Computed values

Crystal & System & Method & Remark & Segregation energy from a substitutional site in bulk CoAl (negative if bound) (most stable site) [eV] \\
\hline
Cl substituting for Co at the coincidence interface of CoAl(110) with Si-terminated 3C-SiC(111) & one solute atom per 0.90 nm², matched at 8:11 surface cells, rotated by 12.4°, SiC strained by 3.1% and -3.3% & r²SCAN & not checked against measurements; an idealized interface, with no sites tried inside the SiC; may not be fully relaxed; the host has moments that may be an artifact; the interface was relaxed in a higher electronic state; the solute relaxes over 1 Å off that site & -3.83 \\